Simulation summary

| Crystal | Case | Theory | Remark | ¹⁷⁷Hf Fermi contact hyperfine interaction [MHz] | Axial hyperfine constant b of hafnium-177 with A∥ = a + 2b [MHz] |
|---|---|---|---|---|---|
| monoclinic HfO2 | Au_Hf center, charge +2, spin 1/2, about C1 symmetry, nucleus: Hf with 7 O at 2.01 to 2.29 Å, 2.19 Å from the atom with the most spin, mean of 2 alike | PBEsol on HSE06 geometries | the isotropic part lacks core polarization | -11.2 | 0.58 |